| crystal | space group | case | method | remark | calculated gap between the highest occupied and lowest unoccupied levels [eV] |
|---|---|---|---|---|---|
| Cu2ZnGeTe4 | I-42m | Ta substituting for Ge, 1 in 4 | r2SCAN | doubtful: the moment doesn't fit the electron count, so bands are partly filled on this k-mesh | 0.000 |
| Na$_{2}$CsSbSe$_{4}$ | I$\bar{4}$2m | neutral antisite antimony on the sodium sublattice (SbNa), 32-atom supercell | B3PW91 | - | 1.305 |